DFT results

compound	symmetry	case	method	remark	result
monoclinic VMgO2	C2/m	neutral vanadium-site vacancy (v_V), 32-atom cell, from the pure elements	DFT (PBEsol)	-	E_f -1.45 eV
triclinic NiCO5	P1	-	r²SCAN+rVV10	doubtful: the run may have ended in a false, metastable or unconverged electronic or spin state	net magnetization 0.29 μ_B/atom
tetragonal ordered PdIn0.5Ga0.5	P4/mmm	Si dopant on an In site (Si_In), 1 in 8	DFT (PBEsol)	-	substitutional energy 0.64 eV
tetragonal AlAu2Y3	P4/mmm	-	mBEEF	-	mean density of states in a window of roughly ±0.4 eV centred on E_F 0.492 states/eV per atom
hexagonal PbHf2C	P6_3/mmc	-	TM	-	mean density of states in a window of roughly ±0.4 eV centred on E_F 0.376 states/eV per atom
Ag4CuIn	Amm2	-	PET-MAD-S 1.6 (machine-learned potential)	-	lowest zone-centre optic mode frequency (negative when imaginary) 51.60 1/cm
HfTi2Te6	P-31c	-	r²SCAN+D3(BJ)	-	calculated density 6.796 g/cc; average nearest-neighbour interatomic distance 2.788 Å; unit-cell parameter a 6.667 Å; c-axis lattice parameter 13.20 Å; mean interatomic distance between tellurium and its 3 nearest neighbouring atoms 2.803 Å
monoclinic Zn2HgCd3Se6	Cm	neutral Se-site vacancy (V_Se) (next to 2 Cd and 2 Zn), 36-atom cell, from the pure elements	DFT (PBEsol)	-	E_f 2.62 eV